{"formula": "InP", "sg": "F-43m, cubic", "case": "germanium on the indium sublattice at the P-core 90° Shockley partial dislocation, Burgers vector 1/6⟨112⟩, line along ⟨110⟩, glide plane (111), core structure: glide set, with the double-period reconstruction, one defect per 16.7 Å of line", "xc": "r²SCAN", "nearest-neighbor distance of Ge at the dislocation core, charge state +1 [Å]": 2.34, "Löwdin charge on Ge at the dislocation core in charge state +1 [e]": 0.36, "distance of the lowest-energy site from the dislocation core centre, charge state +1 [Å]": 6.5, "excess Voronoi volume of its most stable site in the clean dislocation core, for charge state +1 [%]": -3.4}